Calculated properties

* LiGe₂P₃ [Imm2]: hybrid DFT (HSE06) transverse speed of sound in a polycrystal 3.271 km/s, elastic Debye temperature 396.6 K
* Pb₂HfS₄ [Pbam]: DFT-PBEsol transverse speed of sound in a polycrystal 1.632 km/s, elastic Debye temperature 189.1 K